First-principles data

Compound & Space group & Case & Theory & Remark & Principal ²⁵Mg hyperfine value (smallest in size) [MHz] & Principal ²⁵Mg hyperfine value (middle in size) [MHz] & Principal ²⁵Mg hyperfine value (largest in size) [MHz] \\
\hline
Si & - & Mg$_{\mathrm{i}}$, charge +1, spin 1/2, about Td symmetry, nucleus: Mg with 10 Si at 2.50 to 2.78 Å, part of the defect and with the most spin & HSE06 & probably depends on the cell's size; sensitive to the k-mesh; the isotropic part lacks core polarization & -97.5 & -97.5 & -97.5 \\
magnesium oxide MgO & - & H$_{\mathrm{i}}$–Sc$_{\mathrm{Mg}}$ center, charge +1, spin 1/2, about C3v symmetry, nucleus: Mg with 1 H at 1.88 Å and 6 O at 2.04 to 2.24 Å, 1.88 Å from the atom with the most spin, mean of 3 alike & HSE06 & this charge is never the stable one; the isotropic part lacks core polarization & 1.48 & 3.01 & 3.04 \\
4H-CSi & P6$_3$mc, No. 186 & N$_{\mathrm{C}}$–Mg$_{\mathrm{Si}}$ center, 4H polytype, charge 0, spin 1/2, on the hexagonal site of C and the quasi-cubic site of Si, about C1 symmetry, nucleus: Mg with 3 C at 2.06 to 2.18 Å and 1 N at 2.07 Å, part of the defect, 2.18 Å from the atom with the most spin & HSE06 & the isotropic part lacks core polarization & -1.12 & 9.02 & 9.09 \\
β-N$_4$Si$_3$ & - & Ti$_{\mathrm{Si}}$–Mg$_{\mathrm{Si}}$ center, charge -1, spin 1/2, about C1 symmetry, nucleus: Mg with 4 N at 1.93 to 2.02 Å, part of the defect, 2.02 Å from the atom with the most spin & HSE06 & the isotropic part lacks core polarization & 2.41 & 2.86 & 2.97 \\